Simulation summary

At the DFT (PBEsol) level, a 2D form of Cd1 Mg3 O8 Sn4 (remark: doubtful) shows an E_vac − E_VBM of 5.44 eV.